Computed values

## Mg3RuPd2InGe2 (Amm2)
PET-MAD-S 1.6 (machine-learned potential) results
ΔEf: -0.45 eV atom⁻¹

## MnTe2 (Pnnm)
PBEsol+SOC results
total magnetic moment per atom: 0.00 μ_B/atom

## Pb2SSe (No. 166)
revTPSS results
remark: doubtful: it includes the strain energy of another functional's geometry
relative energy vs. the Pmn21 polymorph: -8.28 meV atom⁻¹

## U3O8 (No. 65), relaxed from C222
optB86b-vdW+U results
remark: doubtful: it includes the strain energy of another functional's geometry
relative energy vs. the Cmmm polymorph: 0.05 meV atom⁻¹

## VNi5 (No. 216), at the lattice parameters of TaNi5
HSE06 hybrid DFT results
mean density of states in a window of roughly ±0.2 eV centred on EF: 0.524 states/eV per atom

## CsIBr6 (No. 148)
HSE06 hybrid DFT results
remark: doubtful: two programs disagree under PBEsol
index of refraction at 193 nm: 1.202
Im(ñ) at 193 nm: 0.000

## C2H2N2S2 (Pbca), at 4.5 GPa
HSE06+D3(BJ) results
remark: doubtful: the cells may differ in a second way, such as a distortion that only some of them made, so their differences needn't come from the stated change
calculated smallest direct gap: 3.672 eV

## face-centered cubic Ar
DFT-LDA results
remark: doubtful
harmonic average of the effective mass of holes over crystal directions: 1.811 m0

## Ba3CaTa4Ir4 (No. 107)
PET-MAD-S 1.6 (machine-learned potential) results
lowest zone-centre optic mode frequency (negative when imaginary): 56.89 cm⁻¹

## Cd5S2Se2Te (No. 1), Cm chemical order, 47% hetero-pairs
DFT (PBEsol) results
mean density of states in a window of roughly ±0.4 eV centred on EF: 0.177 states/eV per atom
ΔE vs. C2/m order: 0.319 meV atom⁻¹

## chalcopyrite AgInSe2, -0.5% (110) biaxial strain
OFR2 results
E(ε) − E(0): 0.338 meV atom⁻¹
mean in-plane stress (negative in compression): -0.351 GPa

## C6H4F4Br2P2 (No. 2)
RS-DDH results
calculated E_gap: 5.05 eV

## NbSi4C5 (R3m)
MACE-MPA-0 (machine-learned potential) results
V/N: 11.3 Å³/atom

## VCo3 (No. 221), (001) plane strained biaxially by +2.4%, remaining dimensions unchanged
DFT-LDA results
mean density of states in a window of roughly ±0.2 eV centred on EF: 0.935 states/eV per atom
mean Fermi speed: 2.658 10⁵ m/s
E(ε) − E(0): 22.88 meV atom⁻¹
mean in-plane stress (negative in compression): 14.49 GPa

## La2ScAlO6 (No. 87)
DFT (PBEsol) results
calculated E_gap: 3.45 eV

## Zr6P3Se4S2 (No. 12)
r2SCAN+D3(BJ) results
ΔEf: -1.63 eV atom⁻¹